DFT results

3C-silicon carbide (#216), Al at the C position (Al_C), defect charge +1, spin moment 2 μB, concentration 1·10²⁰ cm⁻³, neglecting scattering by free electrons and holes; PBEsol (partly with r2SCAN force constants) + T-matrix and Boltzmann transport (remark: the same calculation in r2SCAN missed its lab check on dopants that give free carriers; the defect's scattering is probably a little low; leaves out scattering by the defect's spin or reorientation; may not be converged in the phonon mesh; rough, as its electronic state depends on the k-points; sensitive to a small gap between the defect's levels); phonon thermal conductivity at room temperature with defect-induced force-constant changes but no mass difference 176 W m⁻¹ K⁻¹
bare amorphous InGaZnO4, C atom (bonded to 3 H and C; C-C 1.53 Å; 0.6 Å above the adsorbate-free surface's top heavy atom) of intact adsorbed GaEt3, coverage 0.86 per nm²; PBEsol ΔSCF on r2SCAN+rVV10 geometries (remark: not checked against measurements; one small patch, and a learned potential made the glass; partly dissociated, with a bond stretched by over 18%; at best metastable, as a reacted form is lower); C 1s XPS chemical shift vs. C bonded to 3 H and one C in gaseous TEGa -0.42 eV
gaseous HfCl4(thf), name: tetrachloro(tetrahydrofuran)hafnium; ωB97X-D3(BJ); widest Cl–Hf–O angle 178 deg
Cu(111) (clean) vs. a-SiO2 (4.1 OH nm⁻²), initial uptake of pentakis(dimethylamido)tantalum after the inhibitor acetic acid (100 Pa; a full layer wherever it stays), precursor pressure of 10 Pa; transition-state theory on optB88-vdW//r2SCAN+rVV10 (no better than guessing on published processes) (remark: r2SCAN+rVV10 missed its lab check on sticking probabilities; first steps on ideal surfaces, not a film's selectivity; one patch of a glass that a learned potential made; the limits are for a further step that takes 1 s or no time; the slab has a lower form; this approach missed its lab check on selectivity; uptake on Cu(111) is rough); lower limit of log10 of the uptake-rate ratio Cu(111)/SiO2 at 150 °C -14.2; upper estimate of log10 of the uptake rate on Cu(111) relative to SiO2 at 150 °C -5.0
SiH2CH3 dissociation into CH3 and SiH2 on the Ni-terminated (100) surface of δ-Ni2Si (lattice axes b < a < c); RPBE//rev-vdW-DF2 (remark: not checked against measurements); reaction energy with each species adsorbed separately 0.91 eV
wurtzite GaN with Ca on 12.5% of the cation sites and Si on 12.5% of the cation sites, stress-free, one quasi-random Ga36Ca6Si6N48 cell, uniform polarization reversal through the layered hexagonal structure; PBEsol (remark: the same calculation in r2SCAN+rVV10 missed its lab check; real films switch at far lower fields); intrinsic coercive field from the maximum slope of the switching path, forward 39.3 MV/cm; backward-switching intrinsic Ec, from the steepest gradient of the energy–polarization path 40.2 MV/cm
(2×1)-reconstructed Si(100) surface with one H per dimer atom, of which 1.7 per nm² are then replaced with F, recoil ejection of SiF from the surface, SiF group with 3 Si–Si bonds to the solid and its Si at 1.51 Å below the outermost atom, launched as a whole with 8.683 eV along the outward normal, 1.18 nm² surface cell, T = 0 K, single trajectory; r2SCAN molecular dynamics; force pulling the SiF fragment back toward the surface at 8.8 fs 3.47 eV/Å; force pulling the SiF fragment back toward the surface at 19.3 fs 4.61 eV/Å; force pulling the SiF fragment back toward the surface at 29.8 fs 2.83 eV/Å; force pulling the SiF fragment back toward the surface at 44.8 fs 1.32 eV/Å; force pulling the SiF fragment back toward the surface at 61.3 fs 1.17 eV/Å; force pulling the SiF fragment back toward the surface at 79.3 fs 1.10 eV/Å
amorphous Al2O3 with 7.2×10¹⁴ F atoms/cm², reaction Al* + 3 F* + 2 SiCl4(g) → Al vacancy + AlFCl2(g) + 2 SiFCl3(g) at a top Al atom (originally bonded to 2 O and 2 F), surface unit cell of 1.11 nm²; HSE06-D3(BJ)//r2SCAN+rVV10 (remark: r2SCAN+rVV10 missed its lab check on which materials etch; one patch of a glass that a learned potential made; the surface is metastable, as it has a lower form); energy of the overall reaction per atom removed 2.65 eV